Simulation summary

1. gaseous MoHCpBr(CO)(NO): ωB97X-D3(BJ) dipole moment 5.20 D